Computed values

| Compound | Space group | Case | Functional | Result |
|---|---|---|---|---|
| WNi12Ga3 | P4/mmm | - | DFT-r2SCAN | shear elastic modulus 101 GPa; Young's modulus 262 GPa |
| hcp cobalt metal (0001) surface | - | - | the study of adsorption in BEEF-vdW (on RPBE's structures) | BEEF-vdW error estimate for E_ads(O) 0.20 eV |
| strontium thioaluminate | Fddd | silicon atom occupying an aluminum lattice site | the study of a defect in HSE06 (with r2SCAN's lattice and size correction) | HSE06 defect acceptor level above the VBM 3.30 eV; min(ET − EV, EC − ET) for the deepest defect level in HSE06 1.52 eV; HSE06 silicon donor ionization energy 1.52 eV |
| BaCu4S4 | I4/m | - | r2SCANh | net magnetization 0.0 μB/atom |